r2SCAN+rVV10//rev-vdW-DF2 gives the conversion of adsorbed CH₃CH₂OH to adsorbed CH₂CH₂OH plus adsorbed hydrogen on Ru(0001) covered beforehand by 1.3 COD per nm² (1.59 nm² cell, cod: 1,5-cyclooctadiene) (remark: the same calculation in rev-vdW-DF2 missed its lab check on clean surfaces' barriers; it binds differently on the clean surface; the clean surface's cell may differ in width) an energy of the transition state less that on the clean surface, both relative to the gas of 0.27 eV.
r2SCAN+rVV10//rev-vdW-DF2 predicts that the reaction MoO2(acac)2* → MoO2(CH3C(O)CC(CH3)O)(acac)* + H* on Mo(110) precovered with 9.1 NH per nm² (1.75 nm² cell, acac: acetylacetonate) (remark: the same calculation in rev-vdW-DF2 missed its lab check on clean surfaces' barriers; the layer has a lower arrangement that the search missed; the layer rearranges into a higher form than its reference, and a lower one may exist) has an energy of the transition state less that on the clean surface, both relative to the gas of 1.30 eV.
RPBE//rev-vdW-DF2 gives the surface reaction H₂(a) → 2 H(a) on rhodium (211) precovered with 2.2 hfac per square nanometre (1.78 nm² cell, hfac: hexafluoroacetylacetonate) (remark: the search may have missed a lower arrangement of the layer; the clean surface's cell may differ in width) an energy of the transition state less that on the clean surface, both relative to the gas of 0.51 eV.